First-principles data

| Compound | Symmetry | System | Method | Remark | Result |
|---|---|---|---|---|---|
| [Cu(H2P2O7)(H2O)5] (solvent: water) | - | octahedral, doublet, ligand bound by 1 phosphoryl O, protonated at phosphoryl O ×2; ligand, in any protonation state: pyrophosphate | ωB97M-V/SMD//B3LYP-D4 with no outer waters | - | Wiberg bond order from Cu to the ligand's phosphoryl O 0.22; lowest Cu–O(H2O) WBI 0.06; largest Cu–water Wiberg bond order 0.18 |
| freestanding (110)-oriented tetragonal Hf0.5Zr0.5O2 (P42/nmc) thin film with a thickness of 8 cation layers | - | 2 O replaced (2 F for each) per 26 Å² surface cell per side, layer-by-layer Hf/Zr ordering, indices of the 3.6 × 3.6 × 5.2 Å bulk cell | PBEsol on r²SCAN+rVV10 geometries | not checked against measurements; it may have no barrier to the lower form; only metastable | surface energy (mean of both faces, relative to the crystal and free HF and H2O at 0 K) -1.29 J/m^2; E − E_ref (ref.: bulk monoclinic P21/c with isolated HF and H2O at 0 K) -158.4 meV per cation; substitution energy per O replaced with 2 F, relative to the clean slab, with HF as reactant and H2O as by-product (negative if exothermic) -2.474 eV; abs. face-to-face vacuum-level offset 0.07 eV |
| tungstenite (WS2) | P6_3/mmc | H_i center, 2H polytype, at the measured lattice, charge -1, Cs symmetry, local vibrational mode: the 2nd highest of 4, a bend or wag of H across its bond to S | hybrid DFT (HSE06) | - | ω_harm 856 1/cm |
| a-HfO2 on a-InGaZnO4 | - | Zn atom (bonded to 4 O at 1.93 to 2.16 Å; 2.2 Å from the defect's centre; 6.8 Å into the amorphous InGaZnO4 from the interface) at an O vacancy (charge 0; 6.5 Å into the amorphous InGaZnO4 from the interface) in a stack | r²SCAN ΔSCF on HSE06 geometries | atoms' shifts narrowly missed their lab check; one small model of the interface | Zn 2p binding energy shift relative to the average inside the defect-free amorphous InGaZnO4 0.42 eV |
| e + ZnH(NH2) → H + Zn(NH2)+ + 2e (dissociative ionization, gas phase) | - | - | ωB97M-V//ωB97X-D3(BJ) | not checked against measurements | Eth (thermochemical, 0 K) 11.49 eV |
| methylated amorphous SiO2 (a model of SiOCH), with 2.8 Si-CH3 and 1.4 OH per nm² | - | reaction C4H10O3P* + H* → BuPO3H2 at a full inhibitor layer of butylphosphonic acid (bound by BuPO3H2 + OH* → PC4H10O3* + H2O; 0.7 per nm²), 1.45 nm² cell | HSE06-D3(BJ)//r²SCAN+rVV10 | r2SCAN+rVV10 missed its lab check on layers' densities and losses; a lower path may exist; one patch of a glass that a learned potential made; the products lie above the transition state; the saddle may be that of another motion; the slab may have a lower form | activation energy (E_act) 1.35 eV |
| Si-C bond breaking by F⁻ in the water-solvated Si(OH)3-CH3 cluster model of a low-dielectric-constant organosilicate | - | plus 3 explicit H2O, etchant conc. 1 M, proceeding associatively | r²SCAN-D4/SMD//B3LYP-D4 | this method missed its lab check; the change with temperature is unreliable | log10 of the pseudo-first-order Eyring rate constant per bond in s⁻¹ at 80 °C and 1 mol/L etchant -10.2 |
| bare W(110) | - | reaction Mo(C6H6)2 → C12H11Mo* + H* (by C-H scission) at a full inhibitor layer of (dimethylamino)trimethylsilane (bound by SiMe3(NMe2) → SiC5H14N* + ½ H2; 2.0 per nm²), less one molecule per cell,, 1.48 nm² cell, gas at 10 Pa | transition-state theory on optB88-vdW//r²SCAN+rVV10 | not checked against measurements; with estimated vibrations | Arrhenius activation energy referenced to the adsorbed state at 250 °C 0.12 eV; base-10 logarithm of the unimolecular rate constant from the adsorbed state in s⁻¹ at 250 °C 11.9; log10 of the reverse rate constant in s⁻¹ at 250 °C 8.2 |
| LuPd2Si2 | I4/mmm | r2SCAN structure | DFT (r2SCAN) | - | G/A (ballistic) across (001) 0.840 ×10¹⁵ S/m²; G/A (ballistic) across (100) 0.583 ×10¹⁵ S/m²; G/A (ballistic) across (110) 0.557 ×10¹⁵ S/m²; G/A (ballistic) across (101) 0.638 ×10¹⁵ S/m²; G/A (ballistic) across (111) 0.581 ×10¹⁵ S/m² |
| boron-doped diamond (Fd-3m, 1.56% of C sites substituted, 2.8×10²¹ cm⁻³) | - | periodic charge-neutral doping, pristine r2SCAN lattice constants, SOC not included | LAK on r²SCAN geometries | not checked against measurements | ΔE_VBM (doped minus undoped, host cores aligned) 0.259 eV; fraction of spectral weight preserved at the valence band edge 95 %; percentage contribution of boron to the valence band maximum (VBM) 4.2 %; change in CBM energy due to doping, with the host atom cores as reference 0.127 eV; spectral weight retained by the conduction band edge 98 %; boron character of the conduction band edge 0.8 % |
| underdense amorphous InGaZnO4 of density 5.53 g/cm³ | - | O atom (neighbours Ga at 1.85 Å (which has 4 O), Zn at 2.00 Å (4 O), In at 2.06 Å (4 O); 2.88 Å from the defect) at interstitial H (charge -1; as H on metal; nearest metals Zn at 1.7 Å, In at 1.9 Å, Ga at 3.1 Å, Ga at 3.4 Å and Zn at 3.4 Å) | HSE06 on r²SCAN geometries | such values missed their lab check; a learned potential made the glass; usually not the lowest form at this charge | ¹⁷O quadrupole coupling constant (C_Q) 4.80 MHz; η (EFG) 0.48 |
| Mo | Im-3m | substitutional Rh on the Mo site at the 1/2⟨111⟩ 71° mixed dislocation, dislocation with b = 1/2⟨111⟩ lying along ⟨111⟩ in the (110) slip plane, defect–image distance 8.1 Å along the line | DFT (PBEsol) | - | distance between Rh and its closest neighboring atom at the core 2.48 Å; net charge of Rh at the dislocation core from Löwdin population analysis 0.17 e; distance r from the core center, most stable site 1.3 Å; excess Voronoi cell volume at its preferred segregation site in the solute-free core -3.4 % |
| pair of neutral C and V atoms in vacuum | - | energies in the center-of-mass system, collision at zero impact parameter, lowest state found | scalar-relativistic MP2 | not checked against measurements | minimum interatomic separation R_min in a collision at 1 eV 1.188 Å; minimum interatomic separation R_min in a collision at 3 eV 1.144 Å; minimum interatomic separation R_min in a collision at 10 eV 1.042 Å; minimum interatomic separation R_min in a collision at 30 eV 0.897 Å; minimum interatomic separation R_min in a collision at 100 eV 0.704 Å; minimum interatomic separation R_min in a collision at 300 eV 0.522 Å |
| amorphous MoO3 slab with a surface OH density of 4.1 per nm², modeling the native oxide on molybdenum | - | reaction C2H5O* → C2H4 + OH* at a full inhibitor layer of ethanol (bound by EtOH + OH* → C2H5O* + H2O; 3.4 per nm²), 1.46 nm² of surface per supercell | rev-vdW-DF2//r²SCAN+rVV10 | r2SCAN+rVV10 missed its lab check on layers' densities and losses; from a constrained structure, not a true saddle; one patch of a glass that a learned potential made | activation energy (E_act) 1.39 eV |
| CO adsorbed on Si-terminated tetragonal MoSi2(112) precovered with 12.1 O per nm² | - | 1.24 nm² cell | RPBE//rev-vdW-DF2 | the same calculation in rev-vdW-DF2 missed its lab check on clean surfaces; the surface itself rearranges; the layer has a lower arrangement that the search missed; may include a further rebuilding of the surface | binding energy to the surface (negative if bound) -0.35 eV; ΔE_ads relative to the clean surface (positive = weaker adsorption) -0.04 eV |
| PbTiO3(001) thin-film capacitor (polar tetragonal P4mm phase) with Rh-terminated RhAl(001) electrodes at zero bias (short circuit) | - | thickness 17 cation planes, terminated by PbO, RhAl in the CsCl structure strained to match the ferroelectric, abrupt junctions, single-domain state | PBEsol with a finer k-mesh on r²SCAN+rVV10 geometries | the same calculation in HSE06 missed its lab check; the electrode is strained by up to 7.8% | φBn at the interface where P points from the electrode into the film 0.75 eV; electron injection barrier at the electrode to which the polarization points 0.49 eV; hole SBH at the interface on the tail side of the polarization vector 0.95 eV; hole SBH at the interface on the head side of the polarization vector 1.20 eV |